formula	symmetry	system	theory	remark	direct multiphonon-emission cross section for conduction-band electron capture at 300 K, q = -2 [cm²]
ordered Hf₀.₅Zr₀.₅O₂	Pc, No. 7	vacancy-La pair (Vac_O–La_Zr), at an O site coordinated by 1 Hf and 2 Zr (mean distance 2.11 Å), magnetic moment 1 μB in charge state -2 and 0 μB in charge state -3	HISS + one-dimensional multiphonon theory with HSE06 coupling	one charge is never the lowest (negative U); such values missed their lab check badly, and real capture can be far faster	5.4e-19